formula; symmetry; case; theory; remark; result
reaction CH3CH2OH* → CH3CH2O* + H* on Rh(111) precovered with 1.3 hfac per nm²; -; 1.57 nm² cell, hfac: hexafluoroacetylacetonate; RPBE//rev-vdW-DF2; any barrier to entering the layer is left out; TS energy vs. gas-phase reactant 1.07 eV
bare GeO2(110) in the rutile structure; -; ordered monolayer of C6H6O (R-OH → RO* + H*, R = phenyl, H* on a surface anion), 2.8 molecules per nm², 1 per cell; BEEF-vdW on rev-vdW-DF2 geometries; "not checked against measurements; sensitive to the slab's thickness"; ΔE_rxn per molecule (vs uncoated surface + gas, negative if favourable) -1.25 eV
Al(N(CH3)2)(EtCp) adsorbed on Al-terminated Ni2Al3(10-11); -; -; rev-vdW-DF2; -; "adsorption-induced work function change at a coverage of one adsorbate per 1.93 nm² -0.24 eV; highest-frequency harmonic mode of the adsorbate 3069 cm⁻¹"
amorphous SiO2 with 4.1 OH per nm²; -; "band of the C-C stretch of CH3 bonded to C (the lower in wavenumber of 2 such; 2 modes per cell) at the reacting site after the step O-H* + SiMe3(NEt2) → O-SiMe2(NEt2)* + CH4, 1.5 nm² cell"; DFT (PBEsol); "not checked against measurements; one small patch, and a learned potential made the glass; the product may have lower forms"; per-cell infrared absorption intensity for light polarized normal to the surface 0.4 km/mol
gaseous La(NH2)(OiPr)2; -; name: amidodiisopropoxolanthanum; ωB97X-D3(BJ); -; zero point energy (ZPE) 5.957 eV
silicon; No. 227; interstitial Ar at the perfect 60° dislocation, Burgers vector 1/2⟨110⟩, line along ⟨110⟩, glide plane (111), core structure: glide set, with a 5/7 ring and its core atoms paired along the line, one defect per 15.4 Å of line; r2SCAN meta-GGA; -; "d_min(Ar–X) in bulk, X = any neighboring atom, charge state 0 2.55 angstrom; Löwdin partial charge of Ar in the bulk for the 0 charge state 0.30 e; relaxation volume in the bulk, charge state 0 25.0 Å³"
bixbyite In2O3; Ia-3; Ga on In's site next to a vacancy of In, on the In site with 6 O neighbours at a mean 2.19 Å and the In site with 6 O neighbours at a mean 2.19 Å, net spin 2 μB at charge +1 and 1 μB at charge 0; r2SCAN meta-GGA; "the same atoms are lower as another defect; the host also self-traps holes; such energies were too low in their lab check"; vertical photoionization energy for hole emission from charge state +1 0.72 eV
fluorinated m-HfO2(-111) at a coverage of 18.3 F atoms nm⁻²; -; O atom (bonded to C and Al, and to Hf of the surface) of intact adsorbed AlMe2(OiPr), coverage 0.76 per nm²; r²SCAN ΔSCF on r²SCAN+rVV10 geometries; "its lab check passed, but had no case like this; the surface is metastable, as it has a lower form; a bond of the surface opens"; "O 1s core-level binding energy (CLBE, from the surface's pre-adsorption vacuum level, aligned to one measured peak) 539.25 eV; O 1s binding energy shift relative to the substrate peak 1.41 eV; O 1s initial-state shift vs. the substrate line 0.58 eV; O 1s core-level shift from the substrate line (final-state part only) 0.83 eV"